formula  system  theory  remark  result
bare Ru(0001)  reaction Ta(NtBu)(NMe2)3 → Ta(NtBu)(NMe2)2* + NMe2* (Ta(NtBu)(NMe2)3 = (tert-butylimido)tris(dimethylamido)tantalum) at a full inhibitor layer of (dimethylamino)trimethylsilane (bound by SiMe3(NMe2) → SiC5H14N* + ½ H2; 1.9 per nm²), 1.57 nm² cell  optB88-vdW//r2SCAN+rVV10  not checked against measurements; the inhibitors move aside, over an unknown barrier  reaction energy with the products still adsorbed, referenced to the separated reactants 1.14 eV
the reaction cyclo[C(CHCH)CCHCHCHCH]* → cyclo[C(CHCH)CCCHCHCH]* + H* on Mo(321)  -  rev-vdW-DF2  not checked against measurements  ΔE_r (each adsorbed species calculated separately) -0.97 eV